First-principles data

Crystal  System  Theory  Remark  Fermi level position above the In0.5Ga0.5As VBM where the stable charge state changes between +2 and +1 [eV]  Trap depth below the In0.5Ga0.5As conduction band edge, +2/+1 transition [eV]  ε(+2/+1) − E_VBM, a-Al2O3 [eV]  EC − Et (+2/+1, a-Al2O3) [eV]  Fermi level position above the In0.5Ga0.5As VBM where the stable charge state changes between +1 and 0 [eV]  Trap depth below the In0.5Ga0.5As conduction band edge, +1/0 transition [eV]
Ga on As's site near the interface of Al2O3 on In0.5Ga0.5As(110)  5.1 Å into the In0.5Ga0.5As from interface 1, the upper (110) face of In0.5Ga0.5As against Al2O3, at a site bonded to 2 Ga + 2 In  HSE06 hybrid DFT  one site in one model; one charge is only metastable; this method missed its lab check  -0.27  0.79  3.78  1.66  -0.10  0.62